Simulation summary

Compound	Space group	System	Theory	Remark	Result
monoclinic HfO$_{2}$(001)/amorphous SiO$_{2}$ stack	-	Hf atom (bonded to 7 O at 1.92 to 2.77 Å; 3.2 Å from the defect's centre; 0.6 Å into the monoclinic HfO2 from the interface) at interstitial H (charge -1; 1.2 Å into the monoclinic HfO2 from the interface) in a stack	PBEsol ΔSCF on HSE06 geometries	atoms' shifts narrowly missed their lab check; one small model of the interface; the frozen core made Hf's shifts 21% too large in test molecules	XPS binding-energy shift of Hf 4f from the same atom's defect-free value -0.30 eV; initial-state component of the Hf 4f CLS vs. the same atom in the defect-free cell -0.30 eV; final-state component of the Hf 4f CLS vs. the same atom in the defect-free cell 0.00 eV
monoclinic HfO2	P21/c	Sn on Hf's site next to interstitial O, charge -2, atom: Hf with 8 O at 2.05 to 2.37 Å, 2.1 Å from the defect	PBEsol ΔSCF on r2SCAN geometries	such values missed their lab check, which had only other elements; the frozen core may make Hf's shifts 10 to 20% too large	Hf 4f core-level binding energy shift from the defect-free crystal -0.62 eV